Simulation summary

Crystal; Symmetry; Theory; ΔEf [eV per atom]
TiPdNi2Ge4; Pm; LDA; -0.34